First-principles data

At the DFT-PBEsol level, Ni3Al4 [C2/m] shows a cell volume per atom of 14.0 A^3/atom.